Calculated properties

* the reaction Al(C2H5)* + H* → Al* + C2H6* on Al/Co-terminated CoAl(110): r2SCAN+rVV10//rev-vdW-DF2 (remark: the same calculation in rev-vdW-DF2 missed its lab check; the slab's lower magnetic state isn't used) activation energy E_a (reference: reactants adsorbed separately) 1.95 eV
* a-InGaZnO4 at a low density of 5.53 g/cm³, In atom (bonded to 6 O at 2.06 to 2.43 Å), defect-free, quenched sample 3: HSE06 on r2SCAN geometries (remark: such values missed their lab check, which had only other elements; a learned potential made the glass) quadrupole coupling constant C_Q of ¹¹⁵In -208 MHz
* P-doped amorphous SiO2 (PSG) with eight Si atoms for every P atom (simulation cell Si32P4O74), reaction Si-O + H2O → Si-OH + H-O of one molecule with one Si-O bond, lowest found in a search over such bonds: r2SCAN on r2SCAN+rVV10 geometries (remark: the same calculation in r2SCAN+rVV10 missed its lab check on reaction energies; the glass is a bond-switching model) energy of reaction from the separated gas molecule and glass, negative when energetically favored -0.67 eV
* W(110) with a terrace F coverage of 3.5 nm⁻², etch step *WF3 + *F → WF4(g) (the W is an adatom, and takes F from the terrace), 1.13 nm² cell: transition-state theory on rev-vdW-DF2//r2SCAN+rVV10 (remark: not checked against measurements; the products lie above the transition state) log10 of the first-order rate constant k (s⁻¹) for crossing the barrier at 25 °C -3.0, log10 of the first-order rate constant k (s⁻¹) for crossing the barrier at 250 °C 3.8, log10 of the first-order rate constant k (s⁻¹) for crossing the barrier at 600 °C 7.4
* gas-phase reaction MoO2Br2 + HOSiH2OSiH2OH → MoO(OSiH2OSiH2OH)(OH)Br2, path: proton relay through the neighboring OH; second reactant: a molecular model of a pair of neighbouring silanols; surface modeled: silica: ωB97M-V//ωB97X-D3(BJ) Eckart tunnelling correction κ for the highest-energy TS at 100 °C 1.1, Eckart tunnelling correction κ for the highest-energy TS at 200 °C 1.1, Eckart tunnelling correction κ for the highest-energy TS at 300 °C 1, Eckart tunnelling correction κ for the highest-energy TS at 400 °C 1
* Pt2W [Immm], r2SCAN structure, axes a < b < c: PBEsol + Boltzmann transport with a constant relaxation time (remark: the same calculation in r2SCAN missed its lab check on Hall coefficients for a constant mean free path; so anisotropic that a polycrystal's value can lie far from the mean) weak-field ordinary Hall coefficient at 295 K with the magnetic field along the a axis 4.88 ×10⁻¹⁰ m³/C, ordinary R_H at 295 K (H ∥ b, low-field limit, negative if electron-like) 0.965 ×10⁻¹⁰ m³/C, low-field ordinary Hall coefficient R_H at 295 K for B ∥ c 1.82 ×10⁻¹⁰ m³/C, directional mean of the ordinary Hall coefficient for ω_cτ ≪ 1 at 295 K (R_H < 0 for electrons) 2.56 ×10⁻¹⁰ m³/C
* amorphous HfO2 with 6.7×10¹⁴ OH/cm², reaction O-H* + HfCp2Me2 → O-Hf(C5H5)2Me* + CH4 (HfCp2Me2 = bis(cyclopentadienyl)dimethylhafnium) at a full inhibitor layer of acetylacetone (enol) (bound by Hacac + OH* → C5H7O2* + H2O; 3.3 per nm²), 1.19 nm² cell, gas at 10 Pa: transition-state theory on r2SCAN+rVV10 (remark: not checked against measurements; a surface atom is drawn up, over an unknown barrier; an unconfirmed saddle; one patch of a glass that a learned potential made; with estimated vibrations) log10 of the attempt frequency for reaction from the adsorbed state in s⁻¹ at 250 °C 11.3, lg(k/s⁻¹) for the reaction starting from the adsorbed state, 250 °C -11.4
* Cl + La system (two neutral atoms in free space), lowest electronic state found, head-on collision, by centre-of-mass energy: scalar-relativistic PBE0 (remark: not checked against measurements) r_min at 1 eV 1.848 angstrom, r_min at 3 eV 1.785 angstrom, r_min at 10 eV 1.639 angstrom, r_min at 30 eV 1.422 angstrom, r_min at 100 eV 1.133 angstrom, r_min at 300 eV 0.850 angstrom
* gaseous GaH2, name: gallium dihydride: ωB97X-D3(BJ) harm. freq. (mode 1/3, ascending) 752 cm⁻¹, harm. freq. (mode 2/3, ascending) 1852 cm⁻¹, harm. freq. (mode 3/3, ascending) 1900 cm⁻¹
* orthorhombic antipolar Hf0.5Zr0.5O2 (space group No. 61, Pbca) containing titanium on 12.5% of its cation sites, stress-free, one quasi-random Hf14Zr14Ti4O64 cell: PBEsol (remark: not checked against measurements) calculated band gap (counting any defect levels) 2.94 eV
* H interstitial in amorphous In-Zn-O (In:Zn = 2:1): HISS (remark: a learned potential made the glass; not checked against measurements) standard deviation over sites of the lowest single-hop barrier for proton transfer to another O, charge +1 0.36 eV
* splitting of surface-bound N2H4 into 2 surface-bound NH2 fragments on the (110) face of molybdenum already carrying 1.7 (CH3)3CN per square nanometer, 1.75 nm² cell: rev-vdW-DF2 d(N–N) at the saddle point for the bond being cleaved 1.77 angstrom, magnitude of the TS imaginary frequency with the slab atoms held fixed 555 cm⁻¹, q_Bader(ads) at the TS -0.22 e, ZPE correction to E_a,fwd -0.10 eV
* Zr2Al [I4/mcm], (101) top surface, current along [11-1], single crystal with fully diffuse surfaces: r2SCAN + a Boltzmann size-effect model (remark: not checked against measurements; its bulk resistivity comes from a calculation that missed its lab check) resistivity of a 5 nm wide square wire at 295 K 77.5 μΩ·cm, resistivity of a 10 nm wide square wire at 295 K 61.4 μΩ·cm, resistivity of a 20 nm wide square wire at 295 K 54.0 μΩ·cm
* O-site F dopant at a head-to-tail 90° domain wall on the (101) plane of tetragonal PbTiO3, charge +1, defect at (0.5, 0, 0.5) of the non-polar parent's cell, one defect per 89 Å² of wall: LDA on r2SCAN+rVV10 geometries (remark: not checked against measurements; the periodic cell distorts the wall's potential step; uncorrected for its images' field, which can attract the wall) E_bind (defect–wall, positive when attractive) 0.077 eV, absolute difference in defect energy between the two domains 0.003 eV
* SiO2 in the amorphous state, reaction Si-O + CH3OH → Si-OCH3 + H-O of one molecule with one Si-O bond, at one 1.62 Å bond picked for a low product, with the attacked Si bonded to 4 O, and the leaving O to 2 Si at an angle of 143° to the bond, at the transition state: r2SCAN+rVV10 (remark: a learned potential made the glass) atoms-in-molecules (AIM) charge on the Si undergoing attack 3.25 e, net Bader charge on the departing O -1.53 e, partial charge (Bader) on the molecule's O -1.32 e, Bader charge on the transferred H atom 0.64 e
* gas-phase dissociative electron attachment e⁻ + Pd(hfac)2 → Pd(hfac)⁻ + hfac, hfac: hexafluoroacetylacetonato: B2GP-PLYP-D3(BJ)//ωB97X-D3(BJ) (remark: not checked against measurements) E_th (thermochemical, 0 K) 1.74 eV
* diamond (C), Pd_i diffusion, path: the lowest for long-range travel, charge 0: PBEsol activation barrier for hopping 3.76 eV
* bare Ru(0001), reaction C2H3O2* + NH3 → AcOH + NH2* at a full inhibitor layer of acetic acid (bound by AcOH → C2H3O2* + ½ H2; 7.6 per nm²), 1.57 nm² cell, gas at 10 Pa: transition-state theory on r2SCAN+rVV10 (remark: this method missed its lab check on layers' densities and losses; includes a rearrangement of the surface) log10 of the net rate per site in s⁻¹ at 150 °C, for this reaction in the absence of competing ones -9.5, log10 of the net rate per site in s⁻¹ at 250 °C, for this reaction in the absence of competing ones -7.4, log10 of the net rate per site in s⁻¹ at 350 °C, for this reaction in the absence of competing ones -6.1, log10 of the net rate per site in s⁻¹ at 450 °C, for this reaction in the absence of competing ones -5.1
* initially bare bixbyite In2O3(111), after replacing 0.6 O per nm² by S, 1.78 nm² cell: RPBE//r2SCAN+rVV10 shift of the vacuum level from the unmodified surface, relative to the potential deep in the slab 0.15 eV
* the reaction AlH2* → AlH* + H* on Al/Ni-terminated NiAl(110): optB88-vdW//rev-vdW-DF2 (remark: this method puts whole depositions too far uphill) reaction energy for separately adsorbed reactants and products -0.07 eV
* polar orthorhombic (Pca21) ZrO2 with Sn on 18.8% of the cation sites, stress-free, one quasi-random Zr26Sn6O64 cell: HSE06 (remark: not checked against measurements) tr(ε_∞)/3 4.54
* MoSi2 [I4/mmm]: r2SCAN + defect scattering theory (remark: not checked against measurements; only the initial slope, as a whole at.% may add far less) dilute-limit residual resistivity increase per at.% of excess Si, off-stoichiometry accommodated by vacancies on the Mo sublattice 123 μΩ·cm
* breakup of surface-bound SiClCH3 into surface-bound SiCH3 and Cl fragments on (021)-oriented, Si-terminated C49 TiSi2 (crystal axes chosen so that a < c < b): harmonic transition-state theory on rev-vdW-DF2 (remark: this method missed its lab check on barriers) log10 k_fwd (s⁻¹) at 200 °C 9.9, log10 k_fwd (s⁻¹) at 300 °C 10.3, log10 k_fwd (s⁻¹) at 400 °C 10.7, log₁₀(k_−1/s⁻¹), reverse step, per site with θ = 1 for each reacting adsorbate, T = 300 °C 4.7
* the gas-phase reaction Ti(iPr)4 → TiH(iPr)3 + propene: ωB97M(2)//PBE0-D3(BJ) (remark: not checked against measurements; the saddle lies below the separated products) single-step barrier height in enthalpy at 298 K 114.4 kJ/mol